First-principles data

| formula | space group | system | method | ¹⁷O Fermi contact term [MHz] | A_dip(¹⁷O) (A∥ = A_iso + 2A_dip) [MHz] | ¹⁷O NQCC [MHz] | N↑ − N↓ in the atom's Voronoi cell [electrons] |
|---|---|---|---|---|---|---|---|
| monoclinic hafnium dioxide | P21/c | (Si_Hf + Ti_Hf) complex, charge -1, spin 1/2, about C1 symmetry, nucleus: O with 1 Ti at 2.12 Å and 3 Hf at 2.13 to 2.21 Å, 2.12 Å from the atom with the most spin | DD-PBE0 on HSE06 geometries | 2.58 | -2.33 | -0.83 | 0.017 |